Simulation summary

wurtzite ZnO (0001) slab model (space group P63mc, 5 cation layers, no substrate), bare, faces named by its polarization as cut by r2SCAN+rVV10 (remark: this method missed its lab check; the film left that phase as it relaxed, and what it became depends on the search) => interlayer relaxation between cation layers 1 and 2 relative to the bulk (numbered from the positive polar surface) -8.8 %, interlayer relaxation between cation layers 2 and 3 relative to the bulk (numbered from the positive polar surface) -7.0 %, interlayer relaxation between cation layers 3 and 4 relative to the bulk (numbered from the positive polar surface) -6.7 %, interlayer relaxation between cation layers 4 and 5 relative to the bulk (numbered from the positive polar surface) -8.9 %
amorphous In-Zn-O with In:Zn = 1:1, In atom (bonded to 6 O at 2.12 to 2.45 Å), quenched structure 1, no defects by HSE06 on r2SCAN geometries (remark: such values missed their lab check, which had only other elements; a learned potential made the glass) => C_Q(¹¹⁵In) 131 MHz
bare Cu(111), full inhibitor layer of benzoic acid (bound by PhCOOH → C7H5O2* + ½ H2), 1.48 nm² cell, 5.4 molecules per nm² by RPBE//r2SCAN+rVV10 (remark: r2SCAN+rVV10 missed its lab check on layers' densities and losses) => mean reaction energy, ΔE_rxn, per molecule 0.92 eV, reaction energy for re-adsorption of the most weakly bound molecule 3.26 eV
polar orthorhombic (Pca21) HfO2 with uncompensated vacancies on 3.12% of the O sites, (111) film at -2% biaxial strain, Hf32O62 cell, uniform polarization reversal through the tetragonal structure by LDA (remark: not checked against measurements) => ferroelectric switching barrier 67.0 meV per formula unit, ΔE between final and initial polarization states, E_final − E_initial, with dopants kept on their original sites -1.0 meV per formula unit, ½ΔP on switching, c-axis component 62.5 μC/cm2
amorphous InGaZnO4 (cooled at 3 K/ps), O atom (bonded to 1 In and 3 Ga; to 1 In and 2 Ga without the defect; 2.87 Å from the defect) at an O vacancy (charge +2; the missing O was bonded to 2 In and 2 Ga; nearest metals Ga at 2.0 Å, Ga at 2.3 Å, In at 2.5 Å, In at 2.5 Å and Ga at 3.0 Å) by r2SCAN (remark: such values missed their lab check; a learned potential made the glass) => ¹⁷O quadrupolar coupling constant C_Q -3.05 MHz, EFG asymmetry parameter η 0.74
Si(100)-(2×1), with one H on each dimer atom, Xe atom (no bond to the surface) of reacted XeF2 (split into Xe (with no bond to the surface) and 2 × F (on Si)), coverage 0.85 per nm² by r2SCAN ΔSCF on r2SCAN+rVV10 geometries (remark: not checked against measurements; other products may be lower) => Xe 3d5/2 chemical shift referenced to the xenon atom bonded to 2 F in the free XeF2 molecule -4.47 eV, initial-state Xe 3d5/2 chemical shift referenced to Xe bonded to 2 F atoms in the free XeF2 molecule -3.34 eV, final-state component ΔE_final of the Xe 3d5/2 shift from Xe bonded to 2 F in XeF2 gas -1.13 eV
the gas-phase reaction TiCl4 + cyclo[CH2SiH2CH2SiH2] → Ti(CH2SiH2CH2SiH2Cl)Cl3, second reactant: a molecular model of a carbosilane ring of two Si; surface modeled: a low-k organosilicate by CCSD(T)//ωB97X-D3(BJ) (remark: not checked against measurements; another of the model's groups binds in the highest saddle, which may lie too low; its basis overbinds saddles with such heavy atoms, so the barrier is probably too low) => enthalpy barrier at 298 K with respect to the free reactants on the singlet potential energy surface 125.0 kJ/mol
wurtzite AlN with Zn on 4.17% of the cation sites and Ge on 4.17% of the cation sites, stress-free, one quasi-random Al44Zn2Ge2N48 cell by PBEsol (remark: the same calculation in r2SCAN+rVV10 missed its lab check) => ε_∞,⊥ 4.66, electronic dielectric constant along [0001] 4.90
the aqueous cleavage of the Si-Si bond of SiH(GeH3)(SiH3)-SiH3 (a cluster model of SiGe) by water, 3 further explicit waters, in pure water, direct path with no adduct by ωB97M-V/SMD//B3LYP-D4 (remark: this method missed its lab check) => electronic energy ΔE of the prereaction complex referenced to the free reactants -22.4 kJ/mol, electronic energy of the transition state relative to the separated reactants (Si-O forms, Si-Si breaks and 4 H transfers) 105.8 kJ/mol, electronic energy of the post-reactive complex measured from the reactants at infinite separation -71.8 kJ/mol
reactant complex of the gas-phase reaction Hf(CH3)2Cp2 + Si(OH)(CH3)(OSiH3)2 → Hf(OSi(CH3)(OSiH3)2)(CH3)Cp2 + CH4, singlet; second reactant: a molecular model of a silanol beside a methyl; surface modeled: a low-k organosilicate by r2SCAN-D4//ωB97X-D3(BJ) (remark: not checked against measurements) => enthalpy minus the summed enthalpies of the isolated reactants, all at 298 K -26.7 kJ/mol
amorphous Ga-Zn-O with Ga:Zn = 1:5, Zn atom (neighbours O at 1.89, 1.89, 1.97 and 2.27 Å; nearest metal Zn at 2.52 Å; 2.69 Å from the defect) at an O vacancy (charge +1; the missing O was bonded to 1 Ga and 3 Zn; nearest metals Ga at 1.7 Å, Zn at 1.9 Å, Zn at 2.2 Å, Zn at 2.7 Å and Zn at 3.3 Å) by LAK on r2SCAN geometries (remark: not checked against measurements; a learned potential made the glass; the structure isn't a minimum in HSE06; the isotropic part lacks core polarization; this form is never the stable one in HSE06) => isotropic value of the ⁶⁷Zn hyperfine A tensor -7.5 MHz, smallest-magnitude principal value of the ⁶⁷Zn hyperfine tensor -7.0 MHz, intermediate-magnitude principal component of the zinc-67 hyperfine interaction -7.6 MHz, zinc-67 principal hyperfine parameter A of largest magnitude -8.0 MHz
gaseous MnMe2, name: dimethylmanganese by ωB97M-V without VV10//ωB97X-D3(BJ) => permanent dipole moment 0.02 D
amorphous SiO2 surface carrying 4.1 × 10¹⁴ OH/cm², band of the bend of OH bonded to Si (mixed with the Si-O stretch of OH bonded to Si; motion of the slab's own bonds; the 3rd highest in wavenumber of 3 such; one mode per cell) at the reacting site before the step O-H* + O-SiMe2(NMe2)* → (O)2SiMe2* + HNMe2 (earlier: SiMe2(NMe2)2 binds at O-H and loses NMe2 as HNMe2), in-plane cell area of 1.5 nm² by rev-vdW-DF2 (remark: not checked against measurements; one small patch, and a learned potential made the glass) => infrared intensity I_⊥ (per cell, field perpendicular to the surface plane) 0.4 km/mol
gas-phase dissociative ionization e⁻ + AlMe2(NSi2H6) → AlMe2⁺ + NSi2H6 + 2 e⁻ by B2GP-PLYP-D3(BJ)//ωB97X-D3(BJ) (remark: not checked against measurements) => thermodynamic threshold energy at 0 K 11.13 eV
brookite TiO2(001) (Pbca, free-standing slab, 10 cation layers), orientation given in the axes of a 9.2 × 5.4 × 5.1 Å cell, both faces clean by LDA on r2SCAN+rVV10 geometries (remark: not checked against measurements) => γ_surf (mean of both faces) 1.32 J/m^2, magnitude of the vacuum-level offset between the two faces 0.00 eV
amorphous MoO3, OH coverage 4.1 nm⁻² (native MoOx model), reaction MoCl5 → MoCl4* + Cl* at a full inhibitor layer of 3-hexyne (bound by hexyne + H* → C6H11*; 2.7 per nm²), less one molecule per cell,, A = 1.46 nm² per cell by r2SCAN+rVV10 (remark: not checked against measurements; a product has no bond to the surface, and might desorb; one patch of a glass that a learned potential made) => energy change of reaction from isolated reactants to adsorbed products -1.54 eV
glassy Si2N2O, reaction Si-O + HBr → Si-Br + H-O of one molecule with one Si-O bond, one bond chosen as representative, 1.64 Å long, coordination 1 O + 3 N at the attacked Si and 2 Si at the leaving O, angle at that O 126° by PBE0-D3(BJ) on r2SCAN+rVV10 geometries (remark: barely checked against measurements; a learned potential made the glass; probably about 0.2 eV too low, to judge by coupled cluster on molecules; the highest of 2 saddles) => transition state energy E_TS (referenced to the free gas and pristine glass) 2.98 eV, activation energy relative to the molecule's lowest-energy state next to the bond 2.85 eV
a-InGaZnO (In:Ga:Zn = 1:1:2), 90 O atoms, quenched structure 2, no defects by r2SCAN (remark: not checked against measurements; a learned potential made the glass) => mean initial-state O 1s BE shift of the 3 atoms with 4 Zn nearest neighbors (vs. the overall O mean) 0.14 eV
amorphous Ga2O3, O atom (bonded to 3 Ga; 2.90 Å from the defect) at an O vacancy holding one H (charge -1; as H on metal; the missing O was bonded to 3 Ga; nearest metals Ga at 1.7 Å, Ga at 1.9 Å, Ga at 2.2 Å, Ga at 2.7 Å and Ga at 3.2 Å) by HSE06 on r2SCAN geometries (remark: such values missed their lab check; a learned potential made the glass; metals trap two of the electrons, and in HSE06 such forms are almost never as stable as charge +1) => ¹⁷O quadrupolar coupling constant C_Q 6.66 MHz
gas-phase reaction Al(EtCp)(CH3)2 → Al(CH3)2 + EtCp by a collision-limit estimate on PBE0-D3(BJ) with Lindemann falloff (remark: not checked against measurements) => common logarithm of an upper bound to k in s⁻¹ at 300 °C, N2 bath gas at 100 Pa -9.3
reaction MoF5(g) + 5/2 H2(g) → Mo(s) + 5 HF(g) by RPBE//rev-vdW-DF2 (remark: this method missed its lab check, putting depositions too far uphill) => reaction energy (electronic) 0.67 eV, ΔG_rxn (200 °C, each gas at 1 bar) 0.04 eV, ΔG_rxn (300 °C, each gas at 1 bar) -0.16 eV, ΔG_rxn (400 °C, each gas at 1 bar) -0.36 eV
clean NiAl(110) surface, surface Al atom (bonded to 6 Ni and 3 Al, and to F of the adsorbate; 0.2 Å above the adsorbate-free surface's top heavy atom; one of 4 alike) beside intact adsorbed WF6, adsorption density 1.08 nm⁻² by PBEsol ΔSCF on r2SCAN+rVV10 geometries (remark: its lab check passed, but had no case like this; partly dissociated, with a bond stretched by over 18%; may be in another magnetic state; its calibration, in a metal, may not carry over; at best metastable, as a reacted form is lower) => Al 2p3/2 XPS peak position on a Fermi-referenced binding-energy scale calibrated with one measured line 72.94 eV
pristine ruthenium (0001) substrate, Si atom (in C6H18N3Si; bonded to 3 N, and to Ru of the surface) of reacted SiH(NMe2)3 (split into C6H18N3Si (on Ru) and H (on Ru)), adsorption density 0.99 nm⁻² by r2SCAN+rVV10 (remark: other products may be lower) => d_min(Si–N) 1.73 angstrom, maximum Si–N bond length 1.84 angstrom, distance from adsorbate Si to the bonded surface Ru atom 2.36 angstrom, height along the surface normal, measured from the adsorbate-free slab's topmost heavy atom 2.1 angstrom
gas-phase EI fragmentation pathway CFBr2I + e⁻ → CFBrI + Br⁺ + 2e⁻ by r2SCAN-D4//ωB97X-D3(BJ) => thermodynamic threshold energy at 0 K 14.15 eV
free-standing cubic (P-43m) ZrO2(111) slab with 5 cation layers, at -3% biaxial strain, bare, held to its symmetry by r2SCAN+rVV10 (remark: this method missed its lab check; keeps its phase only while its symmetry is held) => interlayer relaxation between cation layers 1 and 2 relative to the bulk (numbered from the positive polar surface) -0.1 %, interlayer relaxation between cation layers 2 and 3 relative to the bulk (numbered from the positive polar surface) -0.1 %, interlayer relaxation between cation layers 3 and 4 relative to the bulk (numbered from the positive polar surface) -0.2 %, interlayer relaxation between cation layers 4 and 5 relative to the bulk (numbered from the positive polar surface) -2.2 %
one Cd atom on free-standing monolayer 1H-WSe2 with one W vacancy by HSE06+rVV10 on r2SCAN+rVV10 geometries (remark: the same calculation in r2SCAN+rVV10 missed its lab check) => −ΔE_ads at the most stable site, relative to the free atom 2.80 eV, ΔE_min (ref. adatom on pristine sheet) -2.56 eV
Si44N62H26 supercell representing amorphous SiN:H with 20 at% H, one He atom, bottleneck of one cell, ring atoms: 6 Si and 6 N, center to nearest atom of unperturbed glass: 1.3 Å, shortest contact: 1.67 Å for He–H by transition-state theory on r2SCAN+rVV10 (remark: not checked against measurements; the glass is a bond-switching model; uncertain by an order of magnitude or more; a real film may be far more permeable) => log10(P in mol/m/s/Pa) for the given cell, dilute-gas regime, 25 °C -33.3, log10(P in mol/m/s/Pa) for the given cell, dilute-gas regime, 200 °C -25.9, log10(P in mol/m/s/Pa) for the given cell, dilute-gas regime, 400 °C -22.1
InSb, Al replacing In by r2SCAN+rVV10 with HSE06 band edges (remark: this method missed its lab check) => stable dopant charge state q (the only one) 0.00 e
originally adsorbate-free NiSi(010) (space group setting Pnma, shortest cell edge b) after an uptake of 7.1 Br atoms/nm², surface area of 1.13 nm² per cell by r2SCAN+rVV10 (remark: a rebuilt layer, which a real surface needn't reach; the starting surface has a lower form) => average Bader charge, before surface modification, on surface Ni atoms that receive 1 added Br -0.41 e, mean QTAIM (Bader) atomic charge of surface Ni in the modified surface, 1 added Br attached -0.27 e, mean interatomic distance, prior to modification, along the Ni–Si back bonds that stay intact, for surface Ni binding 1 added Br 2.285 angstrom, mean Ni–Si back-bond length after modification, intact back bonds of surface Ni bonded to 1 added Br 2.272 angstrom
4H-SiC, Cd replacing C, 2b site, CN = 4 (Si), d_avg = 1.88 Å by r2SCAN (remark: the spin is unsure) => unpaired electron number in the q = +4 state 0.0, unpaired electron number in the q = +3 state 1, unpaired electron number in the q = -1 state 1, Cd local moment for q = +3 (PAW sphere) 0.13 μ_B, Cd local moment for q = -1 (PAW sphere) 0.16 μ_B
gaseous As(NH2)⁻, anion of: amidoarsenic by ωB97M-V//ωB97X-D3(BJ) => multiplicity of the electronic ground state 2
InAl7N8 (Cm, no. 8), interstitial P atom, chemically ordered alloy by r2SCAN (remark: the spin is unsure; a lower state may be missing; the guest may have taken a host atom's site) => unpaired electron number in the q = +5 state 0.0